Calculations on a C-on-O substitution complexed with a H interstitial in monoclinic hafnium oxide (charge 0, spin 1/2, on the O site with 3 Hf at a mean 2.08 Å, about C1 symmetry, nucleus: H with 1 C at 1.10 Å and 1 Hf at 2.24 Å, part of the defect, 1.1 Å from the atom with the most spin) with PBEsol on HSE06 geometries (remark: this charge is never the stable one) yield an isotropic hyperfine constant a of the ¹H nucleus of -29.1 MHz, an axial component b of the ¹H hyperfine tensor (with A∥ = a + 2b) of -14.7 MHz and an atomic spin population (Voronoi partitioning) of 0.060 electrons.